{"compound": "reaction Ir(MeCp)(cod)* → Ir(MeCp)* + cod* on Ir(211) precovered with 5.5 H per nm²", "system": "1.82 nm² cell, cod: 1,5-cyclooctadiene", "method": "optB88-vdW//rev-vdW-DF2", "remark": "the same calculation in rev-vdW-DF2 missed its lab check on clean surfaces' barriers; an adsorbate's ring lies on the surface, and has nearly left its metal; the barrier may be far too high, as the path may not begin at the reactant's lowest pose; a lower path may have been missed", "forward barrier E_a,fwd, referenced to the adsorbed reactant [eV]": 0.98}